r²SCAN+rVV10 predicts that the reaction Al* + 3 F* + HBr(g) → Al vacancy + AlF2Br(g) + HF(g) at a top Al atom (originally bonded to 5 F) on a-AlF₃ (1.39 nm² surface cell) (remark: this method missed its lab check on which materials etch; one site of one small amorphous model) has an overall energy of reaction per atom etched of 4.61 eV.